formula; space group; case; method; remark; result
ZrTi6SnSi3; R3m; -; DFT (PBEsol); -; E_form -0.6 eV per atom
Hf2ZrCo; Cmc2_1; -; HSE06 hybrid DFT; -; "average DOS within approximately ±0.4 eV of the Fermi level 0.839 states/eV per atom; formation energy referenced to the Cmcm phases of Zr3Co and Hf3Co -0.629 meV/atom"
B20 NiSi; -; Cd_Ni center, 1 in 16; PET-OMat-S (machine-learned potential); -; energy of substitution 3.9 eV
Zr2PdAl3; R-3m; -; HSE06 hybrid DFT; -; average DOS within approximately ±0.4 eV of the Fermi level 0.641 states/eV per atom
LaTiGe3; P6_3/mmc; neutral V_Ge center, 30-atom cell, from the pure elements; optB88-vdW; doubtful: it includes the strain energy of another functional's geometry; E_f 1.9 eV
Sc6Ir5Pt; Cmmm; -; DFT (PBEsol); -; mean atomic volume 16 A^3/atom
TaSiGe; P3112; -; r2SCAN meta-GGA; -; "vt (polycrystal) 3.623 km s⁻¹; elastic Debye temperature θD 480.6 K"
ordered Hf0.25Zr0.25Ti0.5Se2; -; 2D sheet; mTASK; -; electron affinity 5.0 eV
(100) BaAg2Al2 surface; P4/nmm; 4.6 Å film; r2SCAN+SOC; -; E_vac − EF 3.0 eV
TiSn3SSe7; P3m1; Sc_Ti center, 1 in 4; rVV10; doubtful: the moment doesn't fit the electron count, so bands are partly filled on this k-mesh; "total magnetic moment per cell 0.774 Bohr magnetons; maximum spin magnetic moment on a single atom 0.072 Bohr magnetons"
AgBiF4; P4/mmm; -; r2SCAN meta-GGA; -; "isotropic shear modulus μ (Hill approximation) 25.98 GPa; Young's modulus (Voigt–Reuss–Hill average) 70.43 GPa; elastic stiffness c11 142.5 GPa; elastic stiffness c12 69.41 GPa; elastic stiffness c13 54.24 GPa; elastic stiffness c33 104.7 GPa"
CrAg3Se4; P-43m; Zn substituting for Ag, 1 in 12; DFT (PBEsol); -; energy of substitution -1.2 eV